DFT results

Crystal, Symmetry, Theory, Remark, E_f [eV/atom]
Mo3Cu, Cmmm, AM05, -, 0.2
Ba2SrNP, P4/mmm, PBEsol, -, -0.7
cubic Nb₃Pd, No. 223, PBEsol, -, -0.2
tetragonal BaWS₄, No. 88, LDA, -, -1.1
tetragonal W₄Ru, No. 87, PET-OMAD-S (machine-learned potential), -, 0.1
trigonal KIrS₂, No. 164, HSE06, -, -0.9
hexagonal TaNb₂C, No. 194, HSE06, -, -0.4
triclinic CdAlInGeSbAs₃, No. 1, WC, doubtful: it includes the strain energy of another functional's geometry, -0.1